Simulation summary

formula, symmetry, functional, result
CaPdSn, Pnma, r²SCAN, width of the hyperbolic range of photon energy 0.00 eV; chroma C* 8; lightness L* 72; redness a* 7; yellowness b* -5; least plasma energy over polarisations 3.24 eV
B2 ScCu, Pm-3m, r²SCAN, width of the hyperbolic range of photon energy 0.00 eV; chroma C* 14; lightness L* 68; redness a* 7; yellowness b* 13; least plasma energy over polarisations 5.55 eV
LiPtCd2, Fm-3m, r²SCAN, width of the hyperbolic range of photon energy 0.00 eV; chroma C* 19; lightness L* 89; redness a* 1; yellowness b* 19; least plasma energy over polarisations 7.73 eV
TlAgO2, R-3m, r2SCAN+rVV10, width of the hyperbolic range of photon energy 0.00 eV; chroma C* 1; lightness L* 54; redness a* -1; yellowness b* 0.00; share of sunlight that a flat surface absorbs 81 %
CaZnGe, P-6m2, r²SCAN, width of the hyperbolic range of photon energy 0.01 eV; chroma C* 9; lightness L* 78; redness a* -5; yellowness b* 7; least plasma energy over polarisations 1.26 eV
NaBaRh4As4, Cmmm, r2SCAN+rVV10, width of the hyperbolic range of photon energy 0.00 eV; chroma C* 3; lightness L* 72; redness a* -2; yellowness b* 2; least plasma energy over polarisations 3.15 eV
MgRu6P4, P-6m2, r2SCAN+rVV10, width of the hyperbolic range of photon energy 0.00 eV; chroma C* 7; lightness L* 78; redness a* -1; yellowness b* 7; share of sunlight that a flat surface absorbs 45 %
Mg2Hg, Pnma, r²SCAN, width of the hyperbolic range of photon energy 0.00 eV; chroma C* 2; lightness L* 91; redness a* 1; yellowness b* -2; least plasma energy over polarisations 6.24 eV
δ-Pd2Al3, -, r²SCAN, width of the hyperbolic range of photon energy 0.00 eV; chroma C* 14; lightness L* 77; redness a* -2; yellowness b* 14; least plasma energy over polarisations 5.05 eV
LiZnIn, P63/mmc, r²SCAN, width of the hyperbolic range of photon energy 0.00 eV; chroma C* 5; lightness L* 86; redness a* 0.00; yellowness b* -5; least plasma energy over polarisations 6.11 eV
ScHBr, R-3m, r2SCAN+rVV10, width of the hyperbolic range of photon energy 0.06 eV; chroma C* 14; lightness L* 64; redness a* 4; yellowness b* -13; share of sunlight that a flat surface absorbs 68 %
Nb4C3, R-3m, r²SCAN, width of the hyperbolic range of photon energy 0.00 eV; chroma C* 3; lightness L* 79; redness a* -1; yellowness b* 2; least plasma energy over polarisations 2.64 eV
SrAu2Ge2, I4/mmm, r²SCAN, width of the hyperbolic range of photon energy 0.00 eV; chroma C* 7; lightness L* 74; redness a* -2; yellowness b* -7; least plasma energy over polarisations 5.17 eV
TaSeS2, P21/m, r²SCAN, width of the hyperbolic range of photon energy 1.37 eV; chroma C* 13; lightness L* 69; redness a* -1; yellowness b* 13; least plasma energy over polarisations 1.51 eV
YGa2, P6/mmm, r2SCAN+rVV10, width of the hyperbolic range of photon energy 0.00 eV; chroma C* 3; lightness L* 74; redness a* -1; yellowness b* 3; least plasma energy over polarisations 4.24 eV
ScOsP, Pnma, r²SCAN, width of the hyperbolic range of photon energy 0.00 eV; chroma C* 2; lightness L* 74; redness a* 0.00; yellowness b* 2; least plasma energy over polarisations 1.74 eV
ZrNi2Si2, I4/mmm, r²SCAN, width of the hyperbolic range of photon energy 0.00 eV; chroma C* 4; lightness L* 72; redness a* 3; yellowness b* 2; least plasma energy over polarisations 4.67 eV
InSb2Te, R-3m, r2SCAN+rVV10, width of the hyperbolic range of photon energy 0.00 eV; chroma C* 2; lightness L* 96; redness a* 0.00; yellowness b* 2; least plasma energy over polarisations 8.28 eV
Ca4O3, R-3m, r2SCAN+rVV10, width of the hyperbolic range of photon energy 0.00 eV; chroma C* 13; lightness L* 36; redness a* 13; yellowness b* -1; share of sunlight that a flat surface absorbs 75 %
BaNi2Si2, I4/mmm, r²SCAN, width of the hyperbolic range of photon energy 0.00 eV; chroma C* 16; lightness L* 74; redness a* 9; yellowness b* 13; least plasma energy over polarisations 3.49 eV
CaAu2, Imma, r²SCAN, width of the hyperbolic range of photon energy 0.00 eV; chroma C* 7; lightness L* 79; redness a* -7; yellowness b* 1; least plasma energy over polarisations 4.58 eV
CaZnSb2, I4/mmm, r2SCAN+rVV10, width of the hyperbolic range of photon energy 1.17 eV; chroma C* 14; lightness L* 67; redness a* 1; yellowness b* -14; least plasma energy over polarisations 0.86 eV
CaCd2In, Fm-3m, r²SCAN, width of the hyperbolic range of photon energy 0.00 eV; chroma C* 4; lightness L* 86; redness a* 3; yellowness b* -3; least plasma energy over polarisations 6.66 eV
Na11Hg2Cd2, C222, r²SCAN, width of the hyperbolic range of photon energy 0.00 eV; chroma C* 7; lightness L* 92; redness a* -1; yellowness b* 7; least plasma energy over polarisations 3.86 eV